We ran HSE06 on r2SCAN geometries on a Ga atom (bonded to 4 O; 3.13 Å from the defect) at an O vacancy holding two H (charge 0; as two H on metals; the missing O was bonded to 3 In and 1 Ga; nearest metals Ga at 1.9 Å, In at 2.3 Å, In at 2.4 Å, In at 2.8 Å and In at 3.6 Å) in amorphous InGaZnO<sub>4</sub> with a low mass density of 5.53 g cm⁻³ (remark: such values missed their lab check; a learned potential made the glass; includes a lasting rearrangement of the glass) and found that its C_Q(⁷¹Ga) is -14.8 MHz. We ran B3LYP-D4/C-PCM with no outer waters on [Co(C<sub>10</sub>H<sub>12</sub>N<sub>2</sub>O<sub>8</sub>)(H<sub>2</sub>O)]²⁻ in aqueous solution (capped trigonal prismatic, quartet, ligand bound by 2 amine N and 4 carboxyl O; ligand, in any protonation state: ethylenediaminetetraacetate) and found that its length of the O–H bond to the most positive H atom is 0.970 Å, its zero-point vibrational energy (ZPVE) is 686.0 kJ mol⁻¹ and its cobalt coordination number (CN) is 7.